## silanol-terminated SiO2 (α-cristobalite, (101) face) with 4.9 single ≡Si–OH sites per nm², C atom (in a molecule with no bond to the surface; bonded to 3 H and C; one of 3 alike) of intact adsorbed tBuCOOH, coverage 0.61 per nm²
HSE06 ΔSCF on r2SCAN+rVV10 geometries results
remark: not checked against measurements
core-level C 1s binding-energy shift (relative to C bonded to 3 H and C in gaseous tBuCOOH): -0.10 eV

## Ru(0001), with a quarter layer of O in hcp hollows (2×2), C atom (in CO; bonded to O, and to Ru of the surface) of reacted COS (split into CO (on Ru) and S (on Ru)), coverage 0.99 per nm²
PBEsol ΔSCF on r2SCAN+rVV10 geometries results
remark: not checked against measurements; other products may be lower
core-level C 1s binding-energy shift (relative to C bonded to O and S in gaseous COS, after adding the adsorbate-free surface's work function): -4.28 eV